Simulation summary

GaBP2 (P-4m2) by RPBE+D3 → calculated band gap 0.43 eV